Calculated properties

LuCr2AlO6 (space group R3)
functional: r2SCAN+rVV10
remark: doubtful
harmonic average of the effective mass of holes over crystal directions: 4.942 m₀